According to r2SCAN+rVV10, an unsupported (111) nanosheet of 2 cation layers taken from the cubic P-43m polymorph of ZrO2 (pristine surface) (remark: not checked against measurements; the film left that phase as it relaxed, and what it became depends on the search; the k-mesh can miss a band edge) has an ionisation energy (mean of both faces) of 7.16 eV, an electron affinity (mean of both faces) of 2.79 eV and a computed band gap (counting any surface states) of 4.37 eV.